Rb3LiPa3S8 (space group R-3m); r2SCAN+rVV10 shifted to the HSE06 gap; calculated excess of the optical onset over the energy gap 0.00 eV; photon energy hν at the 10 per micron onset of direct absorption 1.83 eV; optical absorption coefficient for vertical transitions at a wavelength of 589 nm 13 per μm; theoretical maximum power conversion efficiency of a 0.5 μm thick solar cell from direct absorption 24.6 %
ThGe (space group Fm-3m); r2SCAN; number of electrons in occupied 6d states per Th atom 2.7; centre of gravity of the occupied Th 6d states with respect to the Fermi energy -1.95 eV; number of electrons in occupied 5f states per Th atom 0.4; centre of gravity of the occupied Th 5f states with respect to the Fermi energy -1.17 eV; number of electrons in occupied 4s states per Ge atom 1.3; centre of gravity of the occupied Ge 4s states with respect to the Fermi energy -7.67 eV
Ca2PdCu (space group P2_1/m); r2SCAN; ρλ along the worst axis 29.3 ×10⁻¹⁶ Ω m²
SmCo2P2 (space group I4/mmm); r2SCAN; unscreened plasma frequency 3.45 eV; r.m.s. Fermi speed 4.04 ×10⁵ m/s; electrical resistivity times electron MFP 17.7 ×10⁻¹⁶ Ω m²; minimum unscreened plasma frequency 3.26 eV; ω_p,max 3.80 eV; resistivity scaling figure of merit ρλ for the best axis 15.9 ×10⁻¹⁶ Ω m²